| Formula | Space group | System | Functional | Remark | Result |
|---|---|---|---|---|---|
| BiTeO$_4$ | C2, monoclinic | Te vacancy defect, site 4c at 0.23 0.63 0.64 | r²SCAN with HSE06 band edges | further charges may be stable | (−/+) thermodynamic transition level above the valence band edge 1.27 eV; (−/+) thermodynamic transition level below the conduction band edge 2.47 eV; (2−/−) thermodynamic transition level above the valence band edge 1.98 eV; (2−/−) thermodynamic transition level below the conduction band edge 1.76 eV |
| Ba2ZnO3 | C2/c | neutral O vacancy, site 4e at 0 0.41 0.25, O-rich | DFT-r2SCAN | - | E$_f$ 4.43 eV |